First-principles data

With transition-state theory on optB88-vdW//r2SCAN+rVV10 (no better than guessing on published processes), we obtain for the initial uptake of Si3H8 with no inhibitor on dimerized Si(100) (2×1) with one Si-H bond on every dimer atom vs. a-SiO2 with [OH] = 4.1 nm⁻² (precursor pressure at the surface 10 Pa) (remark: r2SCAN+rVV10 missed its lab check on sticking probabilities; first steps on ideal surfaces, not a film's selectivity; one patch of a glass that a learned potential made; the slab has a lower form; this approach missed its lab check on selectivity) a log10 of the ratio of the uptake rate on H-terminated Si to that on SiO2 at 400 °C of -5.6, a log10 of the ratio of the uptake rate on H-terminated Si to that on SiO2 at 500 °C of -4.7 and a log10 of the ratio of the uptake rate on H-terminated Si to that on SiO2 at 600 °C of -4.3.